Calculated properties

LC-ωPBE-D3(BJ)/SMD//B3LYP-D4 gives the H₂O + Si(OH)₂(CH₂SiH₃)₂ reaction yielding SiH₃(CH₃) + Si(OH)₃(CH₂SiH₃) in water (undissociated molecules at 1 mol/L in pure water, no explicit solvent) (remark: checked against only a few measurements) a Gibbs energy of reaction at 25 °C of -90.5 kJ/mol.
ωB97M-V/SMD//B3LYP-D4 predicts that the aqueous reaction HCl + Al(OH)2(OAlF(OH)(H2O))(H2O) → AlFCl(OH)(H2O) + Al(OH)3(H2O) (undissociated molecules at 1 mol/L in pure water, no explicit solvent) (remark: checked against only a few measurements) has a Gibbs energy of reaction at 25 °C of 1.3 kJ/mol and an electronic energy of reaction of 12.7 kJ/mol.
ωB97M-V/SMD//B3LYP-D4 gives the aqueous reaction H3PO4 + Ge(OH)3(OGeF(OH)2) → P(O)(OH)2(OGeF(OH)2) + Ge(OH)4 (undissociated molecules at 1 mol/L in pure water, no explicit solvent) (remark: checked against only a few measurements) a Gibbs energy of reaction at 25 °C of 3.2 kJ/mol and an electronic energy of reaction of 3.2 kJ/mol.
PBE0-D3(BJ)/SMD//B3LYP-D4 predicts that the solution-phase reaction Ti(OH)₃(NHTi(OH)₃) + H₃PO₄ = Ti(OH)₃(OP(O)(OH)₂) + Ti(OH)₃(NH₂) (as written, in water) (undissociated molecules at 1 mol/L in pure water, no explicit solvent) (remark: checked against only a few measurements) has a Gibbs energy of reaction at 25 °C of -86.1 kJ/mol.
ωB97M-V/C-PCM//B3LYP-D4 predicts that the aqueous reaction H2O2 + H16OSi10 (SMILES O[SiH]1[SiH]2[SiH2][SiH]3[SiH2][SiH]([SiH2]2)[SiH2][SiH]1[SiH2]3) → H2O + H16O2Si10 (SMILES O[Si]1(O)[SiH]2[SiH2][SiH]3[SiH2][SiH]([SiH2]2)[SiH2][SiH]1[SiH2]3) (undissociated molecules at 1 mol/L in pure water, no explicit solvent) (remark: checked against only a few measurements) has a Gibbs energy of reaction at 25 °C of -430.0 kJ/mol.
PBE0-D3(BJ)/SMD//B3LYP-D4 predicts that the transformation of H₃PO₄ + Ga(OH)₂(PH₂)(H₂O) into P(O)(OH)₂(OGa(OH)₂(H₂O)) + PH₃ with H2O as the solvent (undissociated molecules at 1 mol/L in pure water, no explicit solvent) (remark: checked against only a few measurements) has a Gibbs energy of reaction at 25 °C of -47.9 kJ/mol.
ωB97M-V/SMD//B3LYP-D4 predicts that the transformation of Si(OH)₃(OGa(OH)₂(H₂O)) into Si(OH)₄ and Ga(OH)₃(H₂O) by reaction with H₂O under aqueous conditions (undissociated molecules at 1 mol/L in pure water, no explicit solvent) (remark: checked against only a few measurements) has a Gibbs energy of reaction at 25 °C of 10.3 kJ/mol and an electronic energy of reaction of 36.3 kJ/mol.
ωB97M-V/SMD//B3LYP-D4 predicts that the HF + SiH(GeH₃)₃ reaction yielding SiHF(GeH₃)₂ + GeH₄ in water (undissociated molecules at 1 mol/L in pure water, no explicit solvent) (remark: checked against only a few measurements; the continuum hydrates HF too weakly) has a Gibbs energy of reaction at 25 °C of -82.4 kJ/mol and an electronic energy of reaction of -71.8 kJ/mol.